DFT results

MACE-MPA-0 (machine-learned potential) predicts that PdMnF$_{4}$ (Cmmm) (remark: without LO-TO splitting) has a top zone-centre optical mode of 393 cm⁻¹.
LDA predicts that PbHg4S5 (Imm2) (-2% biaxial strain in the (100) plane) has a volume of 25.0 Å3/atom.
PW91 predicts that an atomically thin sheet of PbSb$_{2}$Te$_{4}$ has a conduction band minimum below the vacuum level of 4.43 eV.
Experimentally, MgGeO3 (ilmenite structure, R-3) has a longitudinal speed of sound of 7.97 km/s (polycrystal) and a transverse speed of sound of 4.21 km/s (polycrystal). MACE-MPA-0 (machine-learned potential) predicts that MgGeO$_{3}$ (C2/m) has a Hill shear modulus of 67.97 GPa, a Hill Young's modulus E$_{H}$ of 171.6 GPa, a polycrystalline Poisson's ratio ν (Hill average) of 0.262, a v$_{L}$ (polycrystal) of 7.046 km s⁻¹, a speed of sound (shear waves, polycrystal) of 4.001 km s⁻¹ and an elastic Debye temperature θ$_{D}$ of 589.5 K.